Computed values

## a-InGaO (In:Ga = 1:2), In atom (with a share of the trapped electrons; neighbours O at 2.10, 2.10 and 2.19 Å; nearest metal Ga at 2.67 Å; 1.67 Å from the defect) at an O vacancy (charge 0; the missing O was bonded to 1 In and 2 Ga; nearest metals In at 1.7 Å, Ga at 1.8 Å, Ga at 2.8 Å, Ga at 3.1 Å and In at 3.3 Å)
LAK ΔSCF on r2SCAN geometries results
remark: not checked against measurements; a learned potential made the glass; includes a lasting rearrangement of the glass
core-level In 3d binding-energy shift (relative to its element's mean in the defect-free film): 0.00 eV

## Ag, Mn_{Ag}–V_{Ag} center, at the lowest point of the migration energy curve
PBEsol results
remark: a rival form or path lies close; this method missed its lab check
relaxation volume: -7.1 Å³

## beta-Ga₂O₃ in C2/m, monoclinic, Sn_{Ga}–Oᵢ center, charge 0, spin 1/2, on the Ga site with 6 O at a mean 2.00 Å, about C1 symmetry, nucleus: Ga with 5 O at 1.83 to 2.22 Å, 2.22 Å from the atom with the most spin
HSE06 results
remark: this charge is never the stable one
quadrupole coupling eQVzz/h of ⁶⁹Ga: 23.1 MHz
field-gradient asymmetry η: 0.54
net spin on the atom (in its Voronoi cell): -0.008 electrons
net s spin on the atom (in its PAW sphere): -0.004 electrons
net p spin on the atom (in its PAW sphere): -0.006 electrons
net d spin on the atom (in its PAW sphere): 0.001 electrons

## amorphous indium gallium zinc oxide with an atomic ratio of In:Ga:Zn = 5:1:6, Zn atom (bonded to 4 O; 3.71 Å from the defect) at an O vacancy (charge 0; the missing O was bonded to 2 In and 1 Ga; nearest metals In at 1.6 Å, Ga at 1.7 Å, In at 2.4 Å, Zn at 3.3 Å and In at 3.6 Å)
r2SCAN results
remark: not checked against measurements; a learned potential made the glass; it may ionize in a larger cell; with the core hole its sign may differ
initial-state Zn 1s binding-energy shift (relative to its element's mean in the defect-free film): -0.21 eV
initial-state Zn 1s binding-energy shift (relative to the same atom without the defect): -0.04 eV

## amorphous La2O3, reaction La-O + NH3 → La-NH2 + H-O of one molecule with one La-O bond, at one 2.46 Å bond picked as typical, with the attacked La bonded to 7 O, and the leaving O to 4 La at angles of 104°, 106° and 135° to the bond
PBE0-D3(BJ) on r2SCAN+rVV10 geometries results
remark: the same calculation in r2SCAN+rVV10 missed its lab check on reaction energies; a learned potential made the glass; other bonds change too; the search is unsure in glasses with a metal; the attacked bond doesn't fully break; includes a lasting rearrangement of the glass
reaction energy (from the free gas and the empty glass, negative if favourable): 0.14 eV

## hydrogen diffusion from below toward the Mo(110) surface, initial state: most stable site 2.15–4.3 Å deep, final state: most stable subsurface site down to 2.15 Å, moving atom: the most weakly adsorbed of 6 H per cell (10.7 nm⁻²), others remain adsorbed
rev-vdW-DF2 results
remark: not checked against measurements; not the effective barrier, as the route passes a lower minimum that would trap the atom
energy of the saddle point relative to the starting site (without zero-point energy): 0.32 eV

## Si-site vacancy in the interface region of SiO₂ on a 4H-SiC(11̄00) substrate, depth 1.1 Å on the 4H-SiC side of interface 2, 3C+1O coordination
HSE06 results
remark: one site in one model; includes a wider rearrangement of the stack; its rebonding leaves an atom further out short of a bond; not converged with the cell's size; a broken-symmetry spin state; this method missed its lab check
effective correlation energy U (charge -2): 0.58 eV
effective correlation energy U (charge -3): 1.03 eV

## single Ag interstitial in a-C:H with 36% H content, q = -1, midgap Fermi level, mean over the most stable site in each supercell
DD-PBE0 on r2SCAN geometries results
remark: not checked against measurements; the glass is a bond-switching model; the glass settled further in some cells
solution energy (against a free Ag atom): 0.74 eV

## 4H-SiC, Cl_{C}–P_{C} center, 4H polytype, charge -1, spin 1/2, on the hexagonal site of C and the quasi-cubic site of C, about C1 symmetry, nucleus: Si with 3 C at 1.83 to 1.84 Å and 1 Cl at 2.38 Å, with the most spin
HSE06 results
remark: probably depends on the cell's size
net spin on the atom (in its Voronoi cell): 0.272 electrons
net s spin on the atom (in its PAW sphere): 0.009 electrons
net p spin on the atom (in its PAW sphere): 0.109 electrons
net d spin on the atom (in its PAW sphere): 0.015 electrons

## atomic C adlayer on Al-terminated Ni₂Al₃(101̄1), A = 1.21 nm²
RPBE//rev-vdW-DF2 results
remark: not checked against measurements; the surface itself rearranges; lies above a mixture of thinner and denser layers in rev-vdW-DF2
mean formation energy per adsorbate (5.8 per nm², against CH4(g) and H2(g)): 2.15 eV
mean formation energy per adsorbate (8.3 per nm², against CH4(g) and H2(g)): 2.31 eV

## α-In₂Se₃-type single layer of AlGaSSe₂ whose five atomic planes run Se, Al, S, Ga, Se from the bottom up, relaxed from a polar starting structure with the fourfold-coordinated metal at the bottom and the sixfold-coordinated one on top
PBEsol results
remark: not checked against measurements; another form is lower than the polar one
valence band maximum relative to the vacuum above: -6.215 eV
conduction band minimum relative to the vacuum above: -4.922 eV

## ZrSi₂ in Cmcm, orthorhombic, free-standing (010) slab, 1.73 nm thick,, 11-atomic-layer slab, Si-terminated on both sides, unrelaxed spacing of 2.14 Å to the subsurface Zr layer
RPBE on rescaled r2SCAN geometries results
density of states at the Fermi level: 0.491 states/(eV atom)

## Ga at the Cu/TiN coincidence phase boundary with (111) planes facing each other and Ti-terminated TiN, minimum-energy interstitial site, 1 solute atom/0.66 nm², supercell matching 4:3 surface cells, rotation θ = 30°, ε(TiN) = -2.4%, -2.4%
r2SCAN results
remark: not checked against measurements; an idealized interface, with no sites tried inside the TiN
segregation energy from a substitutional site in bulk Cu (negative if bound): 0.72 eV

## amorphous In2O3, reaction In-O + CH3OH → In-OCH3 + H-O of one molecule with one In-O bond, at one 2.19 Å bond picked as typical, with the attacked In bonded to 6 O, and the leaving O to 4 In at angles of 97°, 98° and 99° to the bond
r2SCAN+rVV10 results
remark: a learned potential made the glass
theoretical gap of the cell at Γ (before the molecule comes): 1.03 eV

## a-GaZnO (Ga:Zn = 2:1), O atom (bonded to 2 Ga and 1 Zn; 3.72 Å from the defect) at interstitial H (charge +1; as a hydroxyl; nearest metals Ga at 2.4 Å, Ga at 2.5 Å, Zn at 2.5 Å, Ga at 2.6 Å and Ga at 3.4 Å)
r2SCAN results
remark: such values missed their lab check; a learned potential made the glass; includes a lasting rearrangement of the glass
quadrupole coupling C_Q of ¹⁷O: -5.21 MHz
field-gradient asymmetry η: 0.87

## alpha-Al₂O₃, point defect Tc_{Al}, charge 0, spin 1, about C1 symmetry, nucleus: Al with 6 O at 1.85 to 1.99 Å, 3.53 Å from the atom with the most spin
r2SCAN on HSE06 geometries results
quadrupole coupling eQVzz/h of ²⁷Al: -3.68 MHz
net spin on the atom (in its Voronoi cell): 0.004 electrons

## a-HfO₂/1L-WSe₂ heterostructure, Hf atom (bonded to 7 O at 1.78 to 2.57 Å; 1.8 Å from the defect's centre; 2.4 Å into the amorphous HfO2 from the interface) at an O dangling bond (backed by one Hf) (charge -1; 1.0 Å into the amorphous HfO2 from the interface) in a stack
r2SCAN ΔSCF on HSE06+D3(BJ) geometries results
remark: atoms' shifts narrowly missed their lab check; one small model of the interface; the frozen core made Hf's shifts 21% too large in test molecules
core-level Hf 4f binding-energy shift (relative to the mean line inside the amorphous HfO2 without the defect): -1.47 eV

## CF₂ adsorption on GaAs(110) bearing Ga–OH and As–H terminations, one per top atom, coverage 0.74 per nm², reacted: CHOF2 (with OH from the surface, on Ga)
rev-vdW-DF2//r2SCAN+rVV10 results
remark: not checked against measurements; the surface is metastable, as it has a lower form; other products may be lower
reactive adsorption energy from the gas (negative if exothermic): -2.27 eV

## a-GaZnO (Ga:Zn = 1:1), O atom (bonded to 2 Ga and 1 Zn; 3.19 Å from the defect) at an O vacancy (charge 0; the missing O was bonded to 1 Ga and 2 Zn; nearest metals Ga at 1.5 Å, Zn at 1.8 Å, Zn at 2.1 Å, Ga at 2.8 Å and Ga at 3.3 Å)
r2SCAN results
remark: such values missed their lab check; a learned potential made the glass
quadrupole coupling C_Q of ¹⁷O: -3.54 MHz
field-gradient asymmetry η: 0.80

## decomposition of (CH₃)₂NNH₂* to CH₃N(CH₂)NH₂* + H* over Rh(111) in the presence of coadsorbed cyclopentadienyl (Cp) at 1.9 nm⁻², A = 1.57 nm²
harmonic transition-state theory on optB88-vdW//rev-vdW-DF2 results
remark: the same calculation in rev-vdW-DF2 missed its lab check on clean surfaces' barriers; any barrier to entering the layer is left out; may be too fast, as any rise to the separated fragments isn't counted
log10 of the reaction probability per collision from the gas (300 °C, if the layer doesn't block it): -0.1

## Si, Sn_{Si}–Cuᵢ center, charge 0, spin 1/2, about C2v symmetry, nucleus: Si with 3 Si at 2.34 to 2.37 Å, 1 Cu at 2.44 Å and 1 Sn at 2.59 Å, 2.44 Å from the atom with the most spin, mean of 2 alike
HSE06 results
remark: probably depends on the cell's size; the isotropic part lacks core polarization
principal ²⁹Si hyperfine value (smallest in size): -27.9 MHz
principal ²⁹Si hyperfine value (middle in size): -28.9 MHz
principal ²⁹Si hyperfine value (largest in size): -28.9 MHz

## orthorhombic MgZnO₂ (Pmc2₁) doped with Ge at 3.12% of the Zn sites, i.e. 6.6×10²⁰ Ge per cm³, ordered alloy, periodic neutral dopants, undoped r2SCAN lattice, site symmetry m, no SOC
r2SCAN results
remark: not checked against measurements; another form is close in energy, and other methods may prefer it
shift of the valence band edge on doping (aligned at the host's cores): -0.003 eV
spectral weight kept by the valence band edge: 91 %
share of the valence band edge on Ge: 0.0 %

## solid Zr(C13H14)(OMe)(Me) (C13H14 has SMILES CC(C)(c1ccc[cH-]1)c1ccc[cH-]1), crystal of discrete molecules packed in P21/c, 4 f.u. in the primitive cell
r2SCAN-D4//rev-vdW-DF2 results
remark: the same calculation in rev-vdW-DF2 missed its lab check on differences between like compounds; melting and decomposition are ignored; this method overstates metal-organics' vapor pressures, on average over tenfold
log10 of the vapor pressure in Pa (25 °C): 0.7
log10 of the vapor pressure in Pa (50 °C): 2.0
log10 of the vapor pressure in Pa (100 °C): 4.0
log10 of the vapor pressure in Pa (150 °C): 5.5
sublimation temperature at a vapor pressure of 1 Torr: 327 K

## Cu substituting for Sc at the coincidence interface of Al₃Sc(111) with Ta-terminated WC-type TaN(0001), substituting for Sc 1.4 Å from the interface plane, one solute atom per 0.87 nm², matched at 1:4 surface cells, rotated by 0°, TaN strained by -1.6% and -1.6%
r2SCAN results
remark: not checked against measurements; an idealized interface, with no sites tried inside the TaN
segregation energy from a substitutional site in bulk Al3Sc (negative if bound): -0.62 eV

## an adatom of Nb on free-standing monolayer 2H-WS2
r2SCAN+rVV10 results
remark: such values missed their lab check
transition level above valence band (+2/+1): -0.22 eV
transition level below conduction band (+2/+1): 2.19 eV
transition level relative to the vacuum level (+2/+1): -6.17 eV

## a-Al₂O₃ on a-InGaZnO₄, Al atom (bonded to 3 O at 1.70 to 1.78 Å and 1 F at 1.76 Å; bonded to the added F; 2.0 Å into the amorphous Al2O3 from the interface) at an O vacancy with added H and F (charge +2; 0.1 Å into the amorphous Al2O3 from the interface) in a stack
HSE06 ΔSCF results
remark: atoms' shifts narrowly missed their lab check; one small model of the interface; includes a wider rearrangement of the stack; the frozen core made Al's shifts 12% off in test molecules
core-level Al 2p binding-energy shift (relative to the same atom without the defect): 0.82 eV

## monoclinic HfO₂, Al_{Hf}–Liᵢ center, charge +1, spin 1/2, about C1 symmetry, nucleus: Li with 5 O at 1.88 to 2.08 Å, 1 Al at 2.41 Å and 2 Hf at 2.76 to 2.84 Å, part of the defect, 1.92 Å from the atom with the most spin
r2SCAN on HSE06 geometries results
isotropic ⁷Li hyperfine coupling a: -2.63 MHz
axial ⁷Li hyperfine coupling b (A∥ = a + 2b): 1.87 MHz
quadrupole coupling eQVzz/h of ⁷Li: 0.16 MHz
net spin on the atom (in its Voronoi cell): -0.004 electrons

## O vacancy near the interface of amorphous Al₂O₃ on bixbyite In₂O₃(001), 4.1 Å into the amorphous Al2O3 from interface 2, at a site bonded to 3 Al, Fermi level at the VBM of bixbyite In2O3, against O2 molecules
HISS results
remark: one site in one model; not checked against measurements
formation energy (charge +1): 2.40 eV
formation energy (charge 0): 6.96 eV

## amorphous indium gallium zinc oxide with an atomic ratio of In:Ga:Zn = 1:1:2, O atom (of a hydroxyl; neighbours Ga at 2.07 Å (which has 5 O), In at 2.12 Å (4 O); H at 0.979 Å; 0.98 Å from the defect) at interstitial H (charge +1; as a hydroxyl; nearest metals Ga at 2.5 Å, In at 2.6 Å, In at 2.7 Å, Ga at 2.9 Å and Zn at 3.0 Å)
r2SCAN with a full core hole results
remark: such values missed their lab check; a learned potential made the glass
shift of the onset of the O K-edge absorption (relative to the same atom without the defect): 1.88 eV
shift of the centroid of the O K-edge absorption (relative to the same atom without the defect): 0.54 eV

## clean Cu(100) surface, surface Cu atom (bonded to 8 Cu, and to Br of the adsorbate; level with the adsorbate-free surface's top heavy atom; one of 4 alike) beside reacted HBr (split into Br (on Cu) and H (on Cu)), θ = 0.99 nm⁻²
r2SCAN+rVV10 results
remark: other products may be lower
shortest bond length Cu-Cu: 2.46 Å
longest bond length Cu-Cu: 2.59 Å
bond length Cu-Br (to the adsorbate): 2.57 Å

## atomic hydrogen adsorbed on the Al-terminated (110) surface of Al₃Ti with 10.0 preadsorbed chlorine atoms per nm², A = 1.4 nm²
optB88-vdW//rev-vdW-DF2 results
remark: the same calculation in rev-vdW-DF2 missed its lab check on clean surfaces; the surface itself rearranges; an adsorbed state may be short-lived; the layer has a lower arrangement that the search missed; may include a further rebuilding of the surface
formation energy (against H2(g)): -0.44 eV
change in adsorption energy from the clean surface (positive if weaker): -0.30 eV

## clean (110) surface of InP, etch step PF3(g) → F (on 1 In) + PF2 (on 1 P) (PF3 breaking its P-F bond), cell area 1.47 nm²
transition-state theory on r2SCAN+rVV10 results
remark: not checked against measurements; the saddle may be that of another motion
log10 of the rate of crossing the barrier in s⁻¹ (from the gas at 1 Torr, per free site, 25 °C): 0.4
log10 of the rate of crossing the barrier in s⁻¹ (from the gas at 1 Torr, per free site, 250 °C): 0.9
log10 of the rate of crossing the barrier in s⁻¹ (from the gas at 1 Torr, per free site, 600 °C): 1.3
log10 of the rate constant of crossing the barrier in s⁻¹ (from the adsorbed state, 25 °C): 4.0
log10 of the rate constant of crossing the barrier in s⁻¹ (from the adsorbed state, 250 °C): 7.4
log10 of the rate constant of crossing the barrier in s⁻¹ (from the adsorbed state, 600 °C): 9.3